When GaInBN3 [P3m1] is calculated with r2SCAN, the calculated energy gap is 1.2 eV.
When 4H-zinc monoselenide [P6_3mc] (+3.6% biaxial strain in the (0001) plane, other dimensions held) is calculated with PBEsol (remark: doubtful), the mean electronic dielectric constant ε∞ is 7.686 and the mean long-wavelength refractive index is 2.772. In experiments on unstrained ZnSe (cubic, F-43m), the electronic permittivity is 5.9 and the refractive index is 2.6 (single crystal, at 633 nm).
We ran PBE+D3(BJ) on SbGaSe2Te [C2/m] (+2% biaxial strain in the (100) plane) and found that its density of states N(E) averaged over approximately EF ± 0.2 eV is 0.286 states/eV per atom and its direction-averaged in-plane stress σip (positive for tension) is 1.420 GPa.
When tetragonal Mg2CdHg2S5 [I-4m2] is calculated with MACE-MPA-0 (machine-learned potential), the formation energy from the elements is -0.7 eV/atom.
When SiGeP2O [P21] is calculated with r2SCAN, the atomic volume is 19 Å³ per atom.
We ran PBE on tetragonal LuSi2NbO8 [I-4m2] (+1.5% biaxial strain in the (001) plane) and found that its atomic volume is 11 Å³ per atom.
When rhombohedral Pb4GeSeTe4 [R3m] (-0.8% biaxial strain in the (0001) plane) is calculated with PBE, the calculated energy gap is 0.2 eV.
We ran WC on hexagonal ordered Cd0.5Zn0.5S [P6_3mc] (+2% biaxial strain in the (10-10) plane) and found that its hole effective mass (harmonic mean over directions) is 0.364 m_e, its elastic strain energy is 5.556 meV atom⁻¹ and its direction-averaged in-plane stress σip (positive for tension) is 2.135 GPa.
When tetragonal Cu2ZnTiS4 [I-42m] is calculated with PET-MAD-S 1.6 (machine-learned potential), the G_VRH is 21.04 GPa, the VRH Young's modulus is 58.18 GPa, the elastic constant C11 is 100.0 GPa, the elastic constant C12 is 78.59 GPa, the elastic constant C13 is 71.76 GPa and the elastic constant C33 is 98.20 GPa.
We ran MACE-MPA-0 (machine-learned potential) on monoclinic ordered Ta0.5Nb0.5N [C2/m] (-1.5% biaxial strain in the (001) plane) and found that its atomic volume is 11 Å³ per atom.
When beta-elemental tin (-2.4% uniaxial strain along [110], other dimensions held) is calculated with PBE (remark: without LO-TO splitting), the highest optical phonon frequency at Γ is 130 cm⁻¹. As measured, Sn (β-Sn, I41/amd) has a highest zone-centre phonon of 126.6 cm⁻¹ (Γ5 mode, zero-pressure value of fit to pressure data, Raman spectroscopy).
We ran PBEsol on rhombohedral GaAlO3 [R32] (+4.5% shear strain between [11-20] and [1-100]) (remark: doubtful) and found that its hole effective mass (harmonic mean over directions) is 1.637 m_e.